In on Ga's site next to a vacancy of O in beta-Ga2O3 (C2/m) (charge +1, spin 1/2, on the Ga site with 4 O at a mean 1.84 Å and the O site with 3 Ga at a mean 1.91 Å, about Cs symmetry, nucleus: O with 3 Ga at 1.84 to 1.97 Å, 3.05 Å from the atom with the most spin, mean of 2 alike) was studied in r2SCAN on HSE06 geometries (remark: this charge is never the stable one; in a test radical the isotropic part was over 25% off the all-electron value), where its ¹⁷O A$_{iso}$ equals -18.2 MHz and its anisotropic ¹⁷O hyperfine coupling constant b (A∥ = a + 2b) equals -3.92 MHz.
the Si(OH)$_3$-Si(OH)$_3$ + HF reaction in water (Si–Si cleavage, cluster model of Si) (plus 3 explicit H2O, etchant conc. 1 M, proceeding associatively) was studied in r2SCAN-D4/SMD//B3LYP-D4 (remark: this method missed its lab check), where its Gibbs free energy of the reactant complex relative to the separated reactants at 25 °C equals 10.3 kJ/mol, its relative Gibbs energy of TS1 (Si-F formation, 25 °C, separated reactants taken as zero) equals 44.2 kJ/mol, its G$_{rel}$ of the 1st intermediate (adduct, T = 25 °C, referenced to separated reactants) equals 32.0 kJ/mol, its G(TS2) − G(separated reactants) for the Si–Si bond-breaking step at 25 °C equals 79.8 kJ/mol, its Gibbs free energy of the second intermediate (bond cleaved, new group on the central atom) relative to the separated reactants at 25 °C equals 55.1 kJ/mol and its Gibbs free energy of TS3 (2 H transfers) relative to the separated reactants at 25 °C equals 45.8 kJ/mol.
amorphous LaAlO$_3$ with one added Co atom (averaged over the lowest-energy site in each cell) was studied in HSE06 on r2SCAN geometries (remark: not checked against measurements; a learned potential made the glass), where its (3+/2+) CTL above the VBM equals 1.31 eV, its (2+/+) CTL above the VBM equals 3.56 eV and its (+/0) CTL above the VBM equals 4.05 eV.
Within rev-vdW-DF2, 2% biaxially compressed free-standing ML 2H-WS$_2$ containing one Ti_W defect is found to have a stable defect charge q (E$_F$ = midgap) of -1 e.
a polar tetragonal (P4mm) BaTiO$_3$(001) slab between the (001) faces of two short-circuited platinum electrodes (17 cation monolayers, BaO terminal planes, fcc Pt electrodes at the film's in-plane lattice, atomically sharp monodomain model, top-interface terminating cations all swapped for La, P↓ (away from the top interface)) was studied in LDA on r2SCAN+rVV10 geometries (remark: not checked against measurements), where its change in electron barrier height at the top interface relative to the stoichiometric interface equals 0.37 eV.
Within DFT-PBEsol, a single rhodium adatom on rhodium (111) with a quarter-monolayer sulfur coverage (remark: the added element's arrangement is assumed) is found to have a nearest-neighbour distance to S at the saddle point for the most facile hop of 2.36 angstrom, a Δz from the clean surface's topmost atom, at the saddle point of the hop with the lowest activation energy of 0.37 angstrom, a Bader charge in the transition state (TS) of the easiest hop of 0.18 e and an absolute value of the Hirshfeld-projected spin moment on the adatom, easiest-hop TS of 0.00 μ_B.
An O atom (neighbours Zn at 1.86 Å (which has 2 O), Zn at 2.01 Å (4 O), Zn at 2.01 Å (4 O), In at 2.15 Å (5 O); 3.23 Å from the defect) at interstitial H (charge -1; as H on metal; nearest metals Zn at 1.7 Å, Zn at 1.7 Å, Zn at 1.9 Å, Zn at 3.1 Å and Zn at 3.2 Å) in indium zinc oxide (amorphous, 1 In per 5 Zn) was studied in HSE06 ΔSCF on r2SCAN geometries (remark: not checked against measurements; a learned potential made the glass; usually not the lowest form at this charge; without the cell's charged background, about 0.2 eV higher per unit of positive charge), where its O 1s core-level binding energy shift relative to the O average in the defect-free film equals 0.54 eV.
Ru(C2H5)Cp(CO)2* → Ru(C2H4)Cp(CO)2* + H* on Ru(10-15) precovered with 4.1 C$_2$H$_5$ per nm² (simulation cell of 1.69 nm² in the surface plane) was studied in harmonic transition-state theory on r2SCAN+rVV10//rev-vdW-DF2 (remark: the same calculation in rev-vdW-DF2 missed its lab check on clean surfaces' barriers; any barrier to entering the layer is left out; may be too fast, as any rise to the separated fragments isn't counted), where its decadic logarithm of the reactive sticking coefficient at 300 °C in the absence of blocking by the layer equals 0.0.
an interstitial Ag atom in amorphous hydrogenated silicon nitride, a-SiN:H, containing 20 at.% H (q = +2, midgap Fermi level, mean over the most stable site in each supercell) was studied in DFT (r2SCAN) (remark: not checked against measurements; the glass is a bond-switching model; charge or spin leaves the guest in some cells; the glass settled further in some cells; the guest binds to a flaw of the glass in some cells), where its insertion energy relative to bulk Ag equals 4.21 eV and its solution energy relative to a free Ag atom equals 1.34 eV.
A substitutional sulfur impurity at the oxygen site complexed with a substitutional zirconium impurity at the hafnium site in m-hafnium oxide (charge -1, spin 1/2, on the O site with 3 Hf at a mean 2.08 Å, about C1 symmetry, nucleus: Zr with 6 O at 2.18 to 2.28 Å and 1 S at 2.40 Å, part of the defect and with the most spin) was studied in hybrid DFT (HSE06) (remark: hardly checked against measurements for such a metal; much of the isotropic part may be the PAW potential's error; the isotropic part is numerically unsure by about 3 MHz; the orbital term is left out, and may be large; the isotropic part lacks core polarization), where its ⁹¹Zr principal hyperfine coupling constant of smallest magnitude equals 58.0 MHz, its A(⁹¹Zr) principal value (middle in magnitude) equals 81.8 MHz and its A(⁹¹Zr) principal value (largest in magnitude) equals 108 MHz.
Within r2SCAN with semicore states, an O atom (bonded to 4 In at 2.10 to 2.46 Å) in amorphous In-Ga oxide (In:Ga = 3:1) (defect-free, quenched sample 5) (remark: such values missed their lab check; a learned potential made the glass) is found to have a ¹⁷O quadrupole coupling constant (C_Q) of -2.12 MHz.
Interstitial beryllium in alpha-quartz germanium dioxide (at the global minimum of its migration energy profile) was studied in DFT-PBEsol (remark: not checked against measurements), where its lowest principal elastic dipole moment at charge +2 and E$_F$ = E$_v$ (positive sign: defect expands the lattice) equals -3.0 eV, its middle of the three eigenvalues of the elastic dipole P, charge state q = +2, Fermi level pinned at the VBM, P > 0 for expansion equals 1.3 eV and its largest eigenvalue of the defect force-dipole tensor at charge +2, with the Fermi level at the valence band edge (positive when the defect expands the lattice) equals 2.2 eV.
Within hybrid DFT (HSE06), a substitutional nitrogen impurity at the oxygen site complexed with a vacancy on the oxygen sublattice in C-type yttrium oxide (charge +2, spin 1/2, about C1 symmetry, nucleus: O with 4 Y at 2.22 to 2.42 Å, 4.16 Å from the atom with the most spin) is found to have a site-projected net spin of p character (PAW sphere) of 0.011 electrons.
gaseous GeMe4 (name: tetramethylgermane) was studied in binary-encounter-Bethe (BEB) theory on G0W0 levels//ωB97X-D3(BJ) (remark: not checked against measurements), where its electron-impact TICS at 12 eV equals 0.594 Å², its electron-impact TICS at 15 eV equals 2.25 Å², its electron-impact TICS at 20 eV equals 6.39 Å², its electron-impact TICS at 30 eV equals 12.0 Å², its electron-impact TICS at 50 eV equals 16.2 Å² and its electron-impact TICS at 70 eV equals 16.8 Å².
Within PBE0-D3(BJ)/SMD//B3LYP-D4, the aqueous cleavage of the Si-O bond of Si-OH at a corner of the cage Si4O6, whose other corners bear H (a cluster model of SiO2) by water (+3 explicit H2O, pure H2O, associative) (remark: this method missed its lab check) is found to have a Gibbs free energy of activation ΔG‡ at 25 °C for the greatest climb from the reactants or any previously reached minimum of 42.8 kJ/mol and a log10 k (Eyring, per bond, k in s⁻¹, 25 °C, pure water) of 5.3.
Within ωB97M-V/SMD//B3LYP-D4 with no outer waters, the aqueous conversion of [B(C2H3O2)2(OH)(H2O)] (tetrahedral, singlet, ligand bound by 2 carboxyl O) to [B(C2H3O2)2(OH)] (trigonal planar, singlet, ligand bound by 2 carboxyl O) (balanced by liquid water; ligand, in any protonation state: acetate) (remark: not checked against measurements) is found to have a standard Gibbs energy change (ΔG°, 25 °C) of 6.7 kJ/mol.
the gas-phase dissociative ionization e⁻ + CrOCl4 → CrOCl3⁺ + Cl + 2 e⁻ was studied in CCSD(T)//ωB97X-D3(BJ) (remark: not checked against measurements; some of this molecule's thresholds have a large triples correction), where its thermodynamic threshold energy at 0 K equals 10.18 eV.
Within PBEsol ΔSCF on r2SCAN+rVV10 geometries, a surface F atom (bonded to Al, and to Si of the adsorbate; level with the adsorbate-free surface's top heavy atom) beside reacted SiH2Cl2 (split into ClH2Si (on Al and F) and Cl (on Al)) on AlN(0001), with three F for every four top Al atoms (coverage 1.00 per nm²) (remark: its lab check passed, but had no case like this; the slab has an unscreened polarization field; the slab's own field lowers the top's lines by roughly 0.55 eV against the substrate's; other products may be lower) is found to have a binding energy E$_b$ of the fluorine 1s level with respect to the vacuum level of the surface without adsorbates (calibrated to one measured line) of 694.61 eV.
Within B3LYP-D4/C-PCM with no outer waters, the neutral complex [Ge(C$_2$O$_4$)(H$_2$O)] in water (distorted trigonal pyramidal, singlet, ligand bound by 2 carboxyl O; ligand, in any protonation state: oxalate) is found to have a distance from the most positive H to its bonded O atom of 0.975 angstrom, a vibrational zero-point energy of 134.0 kJ/mol and a CN of Ge of 3.
Within DFT (LDA), wurtzite-structure AlN containing 12.5 at.% beryllium and 12.5 at.% germanium relative to total cations (cell relaxed to zero stress, single Al$_{36}$Be$_6$Ge$_6$N$_{48}$ SQS, all units switched together via the layered hexagonal phase) (remark: not checked against measurements) is found to have an energy barrier for polarization reversal of 259.8 meV per formula unit, a total energy change on polarization reversal with the dopant configuration frozen of -0.2 meV per formula unit and a P$_s$ along c (ΔP/2) of 140.0 μC/cm².
A substitutional lithium impurity at the zirconium site in ferroelectric orthorhombic zirconia was studied in hybrid DFT (HSE06) (remark: a further charge may be stable), where its max. stable charge state q equals 2 e.
A Ga atom (neighbours O at 1.84, 1.87 and 1.93 Å; H at 1.58 Å; nearest metal In at 3.05 Å; 1.58 Å from the defect) at an O vacancy holding one H (charge +1; as H on metal; the missing O was bonded to 1 In, 2 Ga and 1 Zn; nearest metals Ga at 1.8 Å, In at 2.3 Å, Ga at 2.8 Å, Zn at 2.9 Å and Zn at 3.2 Å) in amorphous In-Ga-Zn-O (In:Ga:Zn = 1:4:1) was studied in LAK ΔSCF on r2SCAN geometries (remark: not checked against measurements; a learned potential made the glass; without the cell's charged background, about 0.2 eV higher per unit of positive charge), where its Ga 2p core-level binding energy shift relative to the Ga average in the defect-free film equals 0.54 eV.
gaseous IrCp(PH3) (name: (cyclopentadienyl)(phosphine)iridium) was studied in CCSD(T)//ωB97X-D3(BJ) (remark: not checked against measurements), where its vertical ionization potential equals 6.42 eV, its IP_ad equals 6.21 eV, its vertical EA equals 0.74 eV, its EA (adiabatic) equals 1.03 eV and its vertical photodetachment energy of the anion equals 1.24 eV.
A substitutional calcium impurity at the aluminum site in sapphire (alumina) (charge 0, spin 1/2, about C1 symmetry, nucleus: Al with 6 O at 1.80 to 2.15 Å, 1.86 Å from the atom with the most spin) was studied in PBEsol on HSE06 geometries, where its quadrupole coupling constant C$_Q$(²⁷Al) equals -6.66 MHz and its net spin within the atom's Voronoi cell equals -0.002 electrons.
Bi on Si's site in Ni3Si (Pm-3m) was studied in optB86b-vdW on r2SCAN geometries (remark: not checked against measurements), where its dissolution energy of Bi with elemental bulk Bi and Si as reference states equals 3.10 eV.
Within ωB97X-D3(BJ), an intermediate minimum on the potential energy surface for the gas-phase ligand exchange RuF5 + SiH2I2 → RuF4I + SiH2FI (S = 3/2, reacting bonds limited to Ru-F (old) and Si-F (new)) is found to have a ruthenium–fluorine distance for the bond that the reaction cleaves of 2.32 angstrom, a Mayer bond order for the ruthenium–fluorine bond that undergoes cleavage in the reaction of 0.17, a silicon–iodine distance for the bond that the reaction cleaves of 3.88 angstrom, a Mayer bond order for the silicon–iodine bond that undergoes cleavage in the reaction of 0.05, a separation of the ruthenium and iodine atoms between which the reaction forms a bond of 4.27 angstrom and a MBO(Ru–I) for the bond formed during the reaction of 0.00.
Within transition-state theory on RPBE//r2SCAN+rVV10, the reaction CH3(g) + H* → CH4(g) (abstraction by a radical) at a surface Ge atom next to Si on 2×1-reconstructed silicon (001) surface passivated with hydrogen (periodic cell with a 2.36 nm² cross section) (remark: r2SCAN+rVV10 missed its lab check on barriers) is found to have a common logarithm of the reaction rate in s⁻¹ per open site under 1 Torr of reactant gas at 400 °C of 3.6, a common logarithm of the reaction rate in s⁻¹ per open site under 1 Torr of reactant gas at 600 °C of 3.8, a common logarithm of the reaction rate in s⁻¹ per open site under 1 Torr of reactant gas at 800 °C of 4.0 and a common logarithm of the reaction rate in s⁻¹ per open site under 1 Torr of reactant gas at 1000 °C of 4.2.
gaseous ZnEt(OiPr) (name: ethyl(isopropoxo)zinc) was studied in G0W0@ωB97X-D3(BJ)//ωB97X-D3(BJ) (remark: not checked against measurements), where its binding energy of the occupied level numbered 8 from the HOMO, degenerate sets counted once equals 13.8 eV, its binding energy of the occupied level numbered 9 from the HOMO, degenerate sets counted once equals 14.5 eV, its binding energy of the occupied level numbered 10 from the HOMO, degenerate sets counted once equals 14.9 eV, its binding energy of the occupied level numbered 11 from the HOMO, degenerate sets counted once equals 15.1 eV, its binding energy of the occupied level numbered 12 from the HOMO, degenerate sets counted once equals 15.8 eV and its binding energy of the occupied level numbered 13 from the HOMO, degenerate sets counted once equals 16.8 eV.
Cu interstitial at the (11-21) twin boundary in WC-type TaN (most stable solute configuration, Γ = 1/0.66 atoms/nm²) was studied in DFT (r2SCAN), where its distance from the Cu solute to the nearest N atom equals 1.78 angstrom, its distance from the Cu solute to the nearest Ta atom equals 2.43 angstrom, its q$_{Bader}$ of the Cu solute equals 0.12 e, its magnetic moment of the Cu solute (Hirshfeld) equals 0.00 μ_B and its copper solute atomic volume from Voronoi analysis equals 11.2 Å^3.
Interstitial zinc diffusion in titanium diboride (P6/mmm) was studied in PBEsol on r2SCAN geometries (remark: not checked against measurements), where its activation energy for migration within the (001) plane equals 1.89 eV, its migration barrier in all three dimensions equals 2.29 eV, its true interstitial energy above the ground-state configuration on a host lattice site equals 1.64 eV and its activation energy for migration as a true interstitial, with no stop on a host atom's site equals 0.25 eV.
The reaction O-SnMe3* + H2O → O-SnMe2(OH)* + CH4 (co-reactant's ligand exchange; following O-H* + SnMe4 → O-SnMe3* + CH4; the grafted Sn is bonded to one O of the surface) on hydroxylated bixbyite In$_2$O$_3$(111) (3.4 bridging OH nm⁻²) (1.78 nm² slab cell) was studied in HSE06-D3(BJ)//r2SCAN+rVV10 (remark: r2SCAN+rVV10 missed its lab check on barriers; a higher saddle may lie on the way; the barrier may be largely the molecule's release from another site), where its barrier height referenced to the adsorbed state equals 1.59 eV, its E$_{TS}$ relative to separated reactants equals 0.59 eV and its backward barrier from the adsorbed products equals 1.50 eV.
Se-Ga-Ga-S-S-Ga-Ga-Se (bottom to top) Ga$_2$SSe bilayer of GaSe-type layers in AbbA CbbC stacking (stacking listed bottom to top, anions in uppercase) was studied in optB86b-vdW (remark: not checked against measurements), where its rigid-layer shear mode frequency equals 16.3 cm⁻¹ and its layer-breathing phonon frequency with the layers treated as rigid equals 26.5 cm⁻¹.